Formula  Case  Method  Remark  Initial-state O 1s binding energy relative to the average for oxygen in the defect-free film [eV]  Initial-state O 1s core-level shift (CLS) from the same atom's binding energy in the pristine structure [eV]
a-InGaZnO4  O atom (bonded to 1 In, 1 Ga and 2 Zn; 3.18 Å from the defect) at an O vacancy (charge +2; the missing O was bonded to 2 In and 2 Ga; nearest metals Ga at 2.2 Å, In at 2.3 Å, Ga at 2.3 Å, In at 2.7 Å and Zn at 3.0 Å)  DFT-r2SCAN  not checked against measurements; a learned potential made the glass; includes a lasting rearrangement of the glass; without the cell's charged background, about 0.2 eV higher per unit of positive charge; with the core hole its sign may differ  0.46  0.26